DFT results

formula; space group; case; method; remark; result; expt.
PtSnSSe3; P3m1; -; PBE+D3(BJ); -; "density 7.366 g/cm³; mean distance to the nearest neighbour 2.587 Å; lattice constant a 3.751 Å; lattice constant c 10.78 Å; mean distance from the Pt site to its 6 nearest neighbours 2.480 Å"; -
W₂TiReS₈; No. 156; uniaxially strained by +1% along [112̄0]; PBEsol; -; net moment 0.00 μB/atom; -
anatase-type zirconium dioxide; -; -; PBEsol; without LO-TO splitting; top optical phonon 618 cm-1; ZrO2 (monoclinic, P21/c): highest zone-centre phonon 757 cm⁻¹ (highest Raman-active mode, Raman spectroscopy)
CsYNi₄As₄; No. 12; -; LDA; -; density of states within about 0.2 eV of the Fermi level 0.604 states/eV per atom; -
Ti₅MoN₆; No. 12; -; r2SCAN; -; density of states within about 0.4 eV of the Fermi level 0.432 states/eV per atom; -
Hg₄S₂SeTe; No. 47; -; r2SCAN; doubtful; energy of formation -0.03 eV/atom; -
Li2MgZrO4; I-4m2; -0.8% uniaxial strain along [001]; rigid-ion Morse (force field); -; "energy relative to the unstrained cell 0.187 meV/atom; uniaxial stress, positive in tension -0.764 GPa"; -
Zn2SSe; P3m1; -1% uniaxial strain along [11-20]; Stillinger-Weber (force field); without LO-TO splitting; top optical phonon 447 cm-1; -